Compound, Case, Theory, Remark, Result
β-Si3N4, "P-on-N substitution, charge +2, on the N site with 3 Si at 1.73 Å, atom: N with 1 P at 1.85 Å and 3 Si at 1.92 Å, 1.8 Å from the defect", r2SCAN ΔSCF, such values missed their lab check, N 1s XPS chemical shift vs. the equivalent site in the defect-free crystal 3.23 eV; N 1s core-level shift with respect to the site-averaged pristine bulk value 2.93 eV; N 1s initial-state CLS vs. the equivalent site in defect-free bulk 3.87 eV; final-state relaxation contribution to the N 1s BE shift from the perfect-lattice value at the same site -0.64 eV
bare C54-TiSi2(001), "N atom (in N2; bonded to N, and to Ti of the surface) of reacted N2O (split into N2 (on Ti) and O (on Si and Ti)), coverage 0.64 per nm²", RPBE ΔSCF on r2SCAN+rVV10 geometries, "not checked against measurements; the thin slab distorts; the surface is metastable, as it has a lower form; other products may be lower", "core-level N 1s binding-energy shift (relative to N bonded to N and O in gaseous N2O, after adding the adsorbate-free surface's work function) -8.74 eV"
clean (0001) surface of ruthenium, "N atom (bonded to N and C, and to 2 Ru of the surface) of intact adsorbed benzotriazole, adsorbed at an areal density of 0.99/nm²", PBEsol ΔSCF on r2SCAN+rVV10 geometries, not checked against measurements, "core-level N 1s binding-energy shift (relative to N bonded to N and C in gaseous benzotriazole, after adding the adsorbate-free surface's work function) -1.02 eV"
a-SiO2 functionalized with OH at 4.1 groups/nm², "N atom (in C6H20AlN3; bonded to 2 C and Al) of reacted Al(NMe2)3 (turned into C6H20AlN3 (with H2 from the slab, on O)), adsorbed at an areal density of 0.69/nm²", PBEsol ΔSCF on r2SCAN+rVV10 geometries, "not checked against measurements; one small patch, and a learned potential made the glass; the surface is metastable, as it has a lower form; other products may be lower", ΔEB(N 1s) relative to N bonded to 2 C and Al in Al(NMe2)3(g) 0.17 eV
"HfO2(-111) (monoclinic, hydroxylated, 2.3 terminal OH nm⁻² + 2.3 bridging OH nm⁻²)", "N atom (bonded to 2 C and Ta; one of 5 alike) of intact adsorbed Ta(NMe2)5, adsorbed at an areal density of 0.76/nm²", r2SCAN ΔSCF on r2SCAN+rVV10 geometries, "not checked against measurements; at best metastable, as a reacted form is lower", "core-level N 1s binding-energy shift (relative to N bonded to 2 C and Ta in gaseous Ta(NMe2)5, 1.45, 1.45 and 2.04 Å from its heavy neighbours) -0.66 eV; initial-state part of the N 1s shift (relative to N bonded to 2 C and Ta in gaseous Ta(NMe2)5, 1.45, 1.45 and 2.04 Å from its heavy neighbours) 0.33 eV; final-state (screening) part of the N 1s shift (relative to N bonded to 2 C and Ta in gaseous Ta(NMe2)5, 1.45, 1.45 and 2.04 Å from its heavy neighbours) -0.99 eV"
alpha-Al2O3, "N in an interstitial position, charge -1, atom: N with 1 O at 1.50 Å and 3 Al at 1.84 to 1.90 Å, part of the defect", PBEsol ΔSCF on r2SCAN geometries, such values missed their lab check, ΔEB(N 1s) relative to N_O (q = -1) 1.95 eV
Al0.25Ga0.75N capped with Si3N4 on its polar surfaces, N atom (bonded to 3 Ga at 1.86 to 1.88 Å; 4.0 Å from the defect's centre; 0.8 Å into the Al0.25Ga0.75N from the interface at the N face (000-1) of Al0.25Ga0.75N) at a Si dangling bond (backed by three N) (charge -1; 1.0 Å into the amorphous Si3N4 from the interface at the N face (000-1) of Al0.25Ga0.75N) in a stack, PBEsol ΔSCF on HSE06 geometries, atoms' shifts narrowly missed their lab check; one small model of the interface, N 1s BE shift vs. the same atom without the defect -0.35 eV; contribution of initial-state effects to the nitrogen 1s XPS shift compared with the same atom without the defect -0.36 eV; final-state component of the N 1s CLS vs. the same atom in the defect-free cell 0.01 eV
GaN capped with SiO2 on its polar surfaces, N atom (bonded to 4 Ga at 1.90 to 2.01 Å; 5.2 Å from the defect's centre; 0.7 Å into the GaN from the interface at the N face (000-1) of GaN) at an N vacancy (charge -1; 5.9 Å into the GaN from the interface at the N face (000-1) of GaN) in a stack, r2SCAN ΔSCF on HSE06 geometries, atoms' shifts narrowly missed their lab check; one small model of the interface, N 1s BE shift (reference: mean line position inside defect-free GaN) -0.45 eV